{"compound": "Ta(110)/CaF2(110) (fluorite structure) stack", "method": "r2SCAN+rVV10", "remark": "this method failed a lab check: a work of adhesion's change between two substrates", "separation work [J/m2]": 0.760, "W_adh (upper limit 2 × metal surface energy) [J/m2]": 0.765, "contact angle θ [deg]": 137}
{"compound": "In(101) on Hf-ended SrHfO3(101) (orthorhombic perovskite structure)", "method": "r2SCAN+rVV10 with HSE06 band edges", "barrier height ΦBn [eV]": 2.19}
{"compound": "MoSi2(001) on perovskite CaSnO3(001)", "method": "r2SCAN+rVV10", "remark": "this method failed a lab check: work of separation", "ideal work of separation (W_sep) [J/m2]": 2.74}
{"compound": "NaCl(100) with a ZrPtGe(001) overlayer, coincidence cell 2", "method": "r2SCAN+rVV10 with HSE06 band edges", "remark": "this method failed a lab check: a barrier's change between two metals on one substrate", "barrier height ΦBn [eV]": 1.69, "barrier height ΦBp [eV]": 5.00}
{"compound": "I4/mcm Ta2B(001) on P4/nmm LiOH(001)", "method": "r2SCAN+rVV10", "smallest cross-interface atomic separation [angstrom]": 2.13, "interface dipole [eV]": 4.29}
{"compound": "AlxGa1−xN (x = 0.625)/AlxGa1−xN (x = 0.1875) heterojunction on a (0001) Al0.625Ga0.375N substrate", "method": "HSE06 + spin-orbit coupling", "remark": "this method failed a lab check: barrier for holes", "barrier height for holes going from Al0.625Ga0.375N to Al0.1875Ga0.8125N [eV]": -0.404}
{"compound": "Pm-3m HoTl(110) on Fm-3m CaF2(111), fit 4", "method": "r2SCAN+rVV10", "smallest cross-interface atomic separation [angstrom]": 2.16, "interface dipole [eV]": 1.35}
{"compound": "ZnPtF6(01-12)/Lu2O3(100) heterojunction", "method": "r2SCAN+rVV10 with HSE06 band edges", "barrier height for holes going from ZnPtF6 to Lu2O3 [eV]": -1.77, "barrier height for electrons going from Lu2O3 to ZnPtF6 [eV]": -3.22}
{"compound": "Si1−xGex (x = 0.875)/Si heterojunction on a (001) Si0.5Ge0.5 substrate", "method": "HSE06 + spin-orbit coupling", "barrier height for electrons going from Si0.125Ge0.875 to Si [eV]": -0.641, "barrier height for holes going from Si0.125Ge0.875 to Si [eV]": 0.657, "calculated band gap of Si0.125Ge0.875 [eV]": 0.777, "calculated band gap of Si [eV]": 0.793}
{"compound": "Si2CN4(100) with an Ag(111) overlayer", "method": "r2SCAN+rVV10 with HSE06 band edges", "remark": "this method failed a lab check: a barrier's change between two metals on one substrate", "barrier height ΦBn [eV]": 3.54, "barrier height ΦBp [eV]": 2.23}
{"compound": "PrCd(110) on NaCl(110), coincidence cell 3", "method": "r2SCAN+rVV10", "smallest cross-interface atomic separation [angstrom]": 3.02, "interface dipole [eV]": 1.51}
{"compound": "PbClF(001)/GaAs(110) heterojunction, coincidence cell 2", "method": "r2SCAN+rVV10 with HSE06 band edges", "barrier height for holes going from PbClF to GaAs [eV]": -2.95, "barrier height for electrons going from GaAs to PbClF [eV]": 0.0303}